{"compound": "corundum (aluminum oxide)", "system": "yttrium incorporated on the aluminum sublattice adjacent to an oxygen interstitial (Y(Al)–O(i)), charge -1, spin 1/2, about C1 symmetry, nucleus: O with 3 Al at 1.84 to 2.00 Å and 1 O at 1.86 Å, with the most spin", "method": "PBEsol on HSE06 geometries", "remark": "this charge is never the stable one", "isotropic ¹⁷O hyperfine coupling a [MHz]": -45.7, "axial ¹⁷O hyperfine coupling b (A∥ = a + 2b) [MHz]": -81.9, "quadrupole coupling eQVzz/h of ¹⁷O [MHz]": -5.28, "net spin on the atom (in its Voronoi cell) [electrons]": 0.476}
{"compound": "monoclinic zirconium dioxide", "space_group": "P2_1/c, no. 14", "system": "fluorine incorporated on the oxygen sublattice adjacent to lanthanum incorporated on the zirconium sublattice (F(O)–La(Zr)), charge +1, spin 1/2, on the O site with 3 Zr at a mean 2.09 Å, about C1 symmetry, nucleus: O with 3 Zr at 2.15 to 2.25 Å and 1 La at 2.40 Å, 4.48 Å from the atom with the most spin", "method": "PBEsol on HSE06 geometries", "remark": "a lower, rearranged state exists", "isotropic ¹⁷O hyperfine coupling a [MHz]": -2.91, "axial ¹⁷O hyperfine coupling b (A∥ = a + 2b) [MHz]": -3.99, "quadrupole coupling eQVzz/h of ¹⁷O [MHz]": 0.72, "net spin on the atom (in its Voronoi cell) [electrons]": 0.025}
{"compound": "monoclinic hafnia", "system": "carbon incorporated on the oxygen sublattice adjacent to niobium incorporated on the hafnium sublattice (C(O)–Nb(Hf)), charge +2, spin 1/2, on the O site with 3 Hf at a mean 2.08 Å, about C1 symmetry, nucleus: O with 1 Nb at 1.99 Å and 2 Hf at 2.12 to 2.20 Å, 2.59 Å from the atom with the most spin", "method": "HSE06", "isotropic ¹⁷O hyperfine coupling a [MHz]": -13.0, "axial ¹⁷O hyperfine coupling b (A∥ = a + 2b) [MHz]": -10.1, "quadrupole coupling eQVzz/h of ¹⁷O [MHz]": -1.97, "field-gradient asymmetry η": 0.49, "net spin on the atom (in its Voronoi cell) [electrons]": 0.065, "net s spin on the atom (in its PAW sphere) [electrons]": 0.002}